Simulation summary

Au2V (Immm) by r²SCAN -> electrons per atom (filled shells, V 3d) 3.9, band centre from the Fermi level (filled shells, V 3d) -1.49 eV, electrons per atom (filled shells, Au 5d) 9.7, band centre from the Fermi level (filled shells, Au 5d) -4.91 eV
Zn2AuZr3 (P4/mmm) by r²SCAN -> mean Bader charge (Zr) 1.23 e, mean Bader charge (Au) -1.52 e, mean Bader charge (Zn) -1.08 e
AlNaH4 (I4_1/a) by r²SCAN -> field gradient Vzz (Na) -0.066 ×10²¹ V/m², field gradient's asymmetry (Na) 0.00, quadrupole coupling size (Na) 0.167 MHz, highest NQR line (Na) 0.084 MHz, field gradient Vzz (Al) 0.94 ×10²¹ V/m², field gradient's asymmetry (Al) 0.00
Au2NiLa8 (C2/m) by r²SCAN -> elastic constant (C44) 22.4 GPa, elastic constant (C55) 13.1 GPa, elastic constant (C66) 19.2 GPa, elastic constant (C15) 2.2 GPa, elastic constant (C25) 1.1 GPa, elastic constant (C35) -6.9 GPa
Al2ZrSc (Cmmm) by r²SCAN -> permittivity at 633 nm (ε1) -1.3, permittivity at 633 nm (ε2) 19
Ni8LaP2 (C2/m) by r²SCAN -> colour CIELAB (L*) 80, colour CIELAB (a*) 0.00, colour CIELAB (b*) 5, colour CIELAB (C*) 5
Fe3NbB2 (Cmmm) by r²SCAN -> interband ε2 (3 eV) 15, interband ε2 (5 eV) 11
CoZr2As (P2_1/m) by r²SCAN -> bulk modulus 137 GPa
Ir4La8Ba (C2/m) by r²SCAN -> calculated band gap with spin-orbit coupling 0.00 eV
MoPrO4Cl (P2_1/c) by HSE06 (remark: 4f levels left out) -> calculated least direct gap 4.04 eV
Sn4PtNiCa2 (Amm2) by r²SCAN -> elastic constant (C11) 104 GPa, elastic constant (C12) 77.1 GPa, elastic constant (C13) 39.3 GPa, elastic constant (C22) 133 GPa, elastic constant (C23) 39.7 GPa, elastic constant (C33) 87.0 GPa
Ba4AsPBr2 (P2/m) by r²SCAN+rVV10 -> field gradient Vzz (As) 3.24 ×10²¹ V/m², field gradient's asymmetry (As) 0.10, quadrupole coupling size (As) 24.4 MHz, highest NQR line (As) 12.2 MHz, field gradient Vzz (P) 1.30 ×10²¹ V/m², field gradient's asymmetry (P) 0.11
CuBi2S3 (P-1) by r²SCAN+rVV10 -> calculated band gap 0.3 eV
Na3PtIn3O8 (R-3m) by r²SCAN shifted to the HSE06 gap -> refractive index at 589 nm (across c) 2.06, refractive index at 589 nm (along c) 1.89
Cu3ZnAl2 (Imma) by r²SCAN -> shear modulus 54.3 GPa, Young's modulus 144 GPa, Poisson ratio 0.33, density 6.76 g/cm³, hydrostatic bulk modulus 138 GPa, universal anisotropy index 6.6
IrHf3C (Cmcm) by r²SCAN -> permittivity at 633 nm (ε1) -0.26, permittivity at 633 nm (ε2) 20